When H$_{2}$ as a molecular interstitial in a low-density model of amorphous InGaZnO$_{4}$ at 4.75 g/cm³ (vs. gas-phase H$_{2}$, Fermi level set to the CB edge) is calculated with HISS (remark: a learned potential made the glass; not checked against measurements), the σ(E$_{form}$) over void-adjacent sites (intact H$_{2}$, q = 0) is 0.03 eV.